compound & space group & system & theory & remark & result \\
\hline
interstitial H in non-crystalline Sn-Zn oxide of metal ratio Sn:Zn = 1:1 & - & - & r²SCAN & a learned potential made the glass; not checked against measurements; leaves out levels buried in the valence band; some of its traps are shallow in r2SCAN, and may ionise in a larger cell & standard deviation of the occupied single-particle (Kohn-Sham) defect level across sites, hydroxyl beside two trapped electrons, q = -1 0.34 eV \\
C at an interstitial site near the interface of nitrided SiO₂ on 4H-SiC(112̄0) & - & 0.9 Å into the 4H-SiC from interface 2, bonded to 1 C + 2 Si at charge +2, bonded to 4 Si at charge -2 & HSE & one site in one model; a metastable level; the defect moves or rebonds away from this site; not converged with the cell's size; this method missed its lab check & ε_vert(-1 → -2) − E_VBM of 4H-SiC 3.15 eV; ionic relaxation energy in charge state -2 after a vertical transition from charge state -1 1.19 eV; mass-weighted structural difference between the equilibrium geometries in charge states -1 and -2 2.1 amu^½ Å \\
amorphous InGaZnO4 with 6.9 OH per nm² & - & band of the antisymmetric deformation of CH3 bonded to C (4 modes per cell) at the reacting site before the step O-AlMe(OiPr)* + H2O → O-Al(OH)(OiPr)* + CH4 (earlier: AlMe2(OiPr) monomer binds at O-H and loses Me as CH4), 1.2 nm² cell & GGA-PBEsol & such values missed their lab check in r2SCAN+rVV10; one small patch, and a learned potential made the glass & intensity-weighted mean harmonic frequency 1421 cm^-1 \\
a-In-Zn-O (cation ratio In:Zn = 5:1) & - & O atom (bonded to 4 In at 2.14 to 2.21 Å), defect-free, quenched sample 6 & r²SCAN & such values missed their lab check; a learned potential made the glass & ¹⁷O quadrupole coupling C_Q (eQV_zz/h) 2.27 MHz; asymmetry parameter of the nuclear quadrupole interaction 0.60 \\
neutral aqueous hydrolysis of Si(OH)₃–Ge(SiH₃)₃ (a cluster mimicking SiGe) at the Si–Ge bond & - & 3 further explicit waters, in pure water, associative path & LC-ωPBE-D3(BJ)/SMD//B3LYP-D4 & this method missed its lab check; the change with temperature is unreliable; ωB97M-V's barriers for Ge and SiGe are far above those from measured etch rates & log10 of the per-bond transition state theory rate in s⁻¹ at 80 °C in pure H2O 1.1; log10 of the per-bond transition state theory rate in s⁻¹ at 160 °C in pure H2O 1.5 \\
dissociation step *Ru(CH₃)Cl(CO)₃ → *RuCl(CO)₃ + *CH₃ on the (110) facet of RuAl terminated by both Al and Ru & - & - & rev-vdW-DF2 & this method missed its lab check & activation barrier relative to the adsorbed reactant 1.13 eV \\
hexagonal niobium diboride & P6/mmm, no. 191 & - & r²SCAN & - & mean Bader charge on niobium 1.39 e; mean Bader charge on boron -0.70 e \\
a single Pb adatom on Au(100) & - & - & transition-state theory on RPBE with r2SCAN+rVV10's prefactor & the same calculation in r2SCAN+rVV10 missed its lab check on barriers & Γ_hop per path in the easiest direction at 25 °C 3800 s⁻¹; Γ_hop per path in the easiest direction at 100 °C 200000 s⁻¹; Γ_hop per path in the easiest direction at 250 °C 1.9e+07 s⁻¹; Γ_hop per path in the easiest direction at 400 °C 2.3e+08 s⁻¹ \\